Simulation summary

YRh2GaGe (space group P4/nmm), on the lattice of YRh2GaSi / GGA-PBEsol / mean nearest-neighbor separation 2.536 Å / mean bond length between the Ge site and its 5 nearest neighbours 2.408 Å